Calculated properties

Crystal	Symmetry	Theory	Calculated G0W0 band gap without excitonic effects [eV]
cubic K₃TaS₄	I-43m	G0W0@r2SCAN, before the exciton	4.43
tetragonal RbInBr₄	I4₁/a	G0W0@r2SCAN, before the exciton	5.50
monoclinic CsTaCl₆	C2/c	G0W0@r2SCAN, before the exciton	5.40
rhombohedral perovskite CsGeCl₃	-	G0W0@r2SCAN, before the exciton	3.37
Rb2SnCl6	Fm-3m	G0W0@r2SCAN, before the exciton	5.35
NaTaWO6	R3	G0W0@r2SCAN, before the exciton	6.18
cubic Sr₂ZrGeO₆	Fm-3m	G0W0@r2SCAN, before the exciton	6.61
AlSeCl	Pnma	G0W0@r2SCAN, before the exciton	5.75